Computed values

At the r2SCAN ΔSCF level, an O atom (neighbours Ga at 1.90 Å (which has 5 O), Zn at 2.03 Å (5 O), In at 2.08 Å (4 O); 2.6 Å from the defect) at an O vacancy holding one H (charge +1; as H on metal; the missing O was bonded to 2 In, 1 Ga and 1 Zn; nearest metals In at 2.0 Å, Zn at 2.1 Å, Ga at 2.2 Å, In at 2.8 Å and Zn at 3.2 Å) in non-crystalline InGaZnO$_4$ (remark: not checked against measurements; a learned potential made the glass; without the cell's charged background, about 0.2 eV higher per unit of positive charge) shows an O 1s chemical shift in binding energy, referenced to the average of all O sites in the defect-free film of -0.19 eV.